DFT results

HfO2:(Al,F) in the polar Pca2₁ phase, 6.25% cation-site Al and 3.12% anion-site F, stress-free, one quasi-random Hf30Al2O62F2 cell by r2SCAN+rVV10 → F effective coordination number 2.3, average bond length of F 2.137 angstrom